| compound | case | theory | remark | d_O-C [Å] | O–Si(surf) bond length [Å] | O–Ti(surf) bond length [Å] | z − z(top heavy atom of the adsorbate-free surface) [Å] |
|---|---|---|---|---|---|---|---|
| bare C54-TiSi2(001) | O atom (bonded to C, and to Si and Ti of the surface) of intact adsorbed HCHO, coverage 0.64 per nm² | r2SCAN+rVV10 | the thin slab distorts; the surface is metastable, as it has a lower form | 1.44 | 1.80 | 2.24 | 1.4 |